First-principles data

[r²SCAN] CuPt₄Se₈ [R3̄m], P_Se (3-fold site), 1 in every 16 substituted: lattice constant a = 7.404 Å, lattice constant c = 17.84 Å, mean distance from the doped site to its 3 nearest neighbours = 2.410 Å, change in volume per atom = -0.740 %
[HSE] CrMgRbF₆ [P312]: lattice constant a = 5.254 Å, lattice constant c = 6.133 Å, density = 3.123 g/cm³, mean distance to the nearest neighbour = 2.026 Å, shortest distance between two atoms = 1.915 Å
[r²SCAN] Ti3Mo2Si3C8 [P3m1], Ga substituting for Si (site 1 of 3), 11.1% Ga: lattice constant a = 3.195 Å, lattice constant c = 21.88 Å, mean distance from the doped site to its 4 nearest neighbours = 2.065 Å, change in volume per atom = 0.754 %
[r²SCAN] ordered Mg₀.₅Zn₀.₅O [P4̄2₁m]: lattice constant a = 4.556 Å, lattice constant c = 9.105 Å
[r²SCAN] In4BiTe2 [I41/amd], Pb substituting for Bi, 1 in 4: lattice constant a = 9.796 Å, lattice constant c = 9.613 Å, mean distance from the doped site to its 8 nearest neighbours = 3.261 Å, change in volume per atom = -0.071 %
[r²SCAN] ordered Sn₀.₁₂₅Ge₀.₂₅Si₀.₆₂₅ [P1], P_Si (site 4 of 5), 1 in every 30 substituted: lattice constant a = 3.971 Å, lattice constant b = 6.902 Å, lattice constant c = 6.909 Å, mean distance from the doped site to its 4 nearest neighbours = 2.429 Å, change in volume per atom = -0.441 %
[r²SCAN] Ga₄Zn₃MgBa₂ [C222], Co_Zn (5-fold site), 1 in every 9 substituted: lattice constant a = 6.412 Å, lattice constant b = 6.409 Å, lattice constant c = 11.03 Å, mean distance from the doped site to its 5 nearest neighbours = 2.410 Å, change in volume per atom = -1.055 %
[GGA-PBEsol] LaYCo2 [Amm2]: lattice constant a = 3.858 Å, lattice constant b = 3.985 Å, lattice constant c = 10.47 Å